Crystal  Space group  Method  Magnetization M [μ_B/atom]
MgReB  Fddd  r2SCAN  0.00